Computed values

wurtzite AlN in P63mc, Zr on Al's site next to interstitial N, charge -1, spin 1/2, about C1 symmetry
functional: DD-PBE0 on HSE06 geometries
remark: this charge is never the stable one
sum of Al atomic spin populations: 0.07 electrons
sum of N atomic spin populations: 0.94 electrons
sum of Zr atomic spin populations: -0.01 electrons